Calculated properties

Calculations on tetragonal Sc₂Mg₂PdPt₂Zn in P4̄m2 with DFT (r2SCAN) yield an avg. Im ε_inter for λ from 800 to 2500 nm of 36.